Calculated properties

Compound	Space group	System	Theory	Remark	Result
lead(II) selenide	-	ultrathin sheet	DFT-LDA	-	harmonic mean of the directional hole effective masses 0.113 mₑ
cadmium aluminate	I-4	at p = 4 GPa	DFT (PBEsol)	doubtful	harmonic mean of the directional hole effective masses 8.505 mₑ
Al2Ga2P3As	Pm	-1.6% uniaxial strain along [100]	DFT (PBEsol)	-	harmonic mean of the directional hole effective masses 0.308 mₑ; strain energy per atom 2.748 meV per atom; uniaxial stress (tension positive) -2.566 GPa
MgSiAs2O8	Amm2	+2% uniaxial deformation along [010], cell otherwise fixed	DFT (PBEsol)	doubtful	harmonic mean of the directional hole effective masses 2.635 mₑ
ScGaO3	Pm-3m	-	DFT (PBE)	-	harmonic mean of the directional hole effective masses 0.687 mₑ; VRH shear modulus G 90.19 GPa; E_Hill 232.7 GPa; C11 339.7 GPa; C12 107.3 GPa
Zn5MgO6	P3m1	+1.5% axial strain in the [1-100] direction	DFT (PBEsol)	-	harmonic mean of the directional hole effective masses 0.567 mₑ; strain energy per atom 0.949 meV per atom; uniaxial stress (tension positive) 1.794 GPa
GaAl2N3	Cm	-1% biaxial strain in the (001) plane	DFT (PBE)	-	harmonic mean of the directional hole effective masses 0.646 mₑ; strain energy per atom 2.670 meV per atom; average in-plane normal stress (+ tensile, − compressive) -3.818 GPa
Sn2K2AsSb	P3m1	-1% axial strain in the [1-100] direction	DFT-LDA	doubtful: the gap is so narrow that the bands may be inverted	harmonic mean of the directional hole effective masses 0.308 mₑ
YMgNa3Se4	P-43m	-	DFT (PBE)	-	harmonic mean of the directional hole effective masses 1.278 mₑ
HgPbSeTe	R3m	-	mBJ	-	harmonic mean of the directional hole effective masses 0.929 mₑ
TiZrHf2O8	Amm2	-	mBJ	doubtful	harmonic mean of the directional hole effective masses 1.911 mₑ
Ti2CaPbO6	P4/mmm	-	LAK	doubtful	harmonic mean of the directional hole effective masses 1.405 mₑ